DFT results

mBJ gives tetragonal Cd₅S₄Se (I4/m, No. 87) (uniaxial strain ε = +2% along [001]) an optical transition energy (median) of 5.510 eV.